## hydroxylated monoclinic HfO2(-111), with 2.3 terminal OH, 2.3 bridging OH and 2.3 H2O per nm², reaction O-H* + BCl3 → O-BCl2* + HCl (first ligand exchange), 1.31 nm² cell
r²SCAN+rVV10 results
top of the slab's occupied states referenced to vacuum before the step: -6.56 eV
lowest unoccupied orbital energy of the unreacted slab on the vacuum scale: -1.74 eV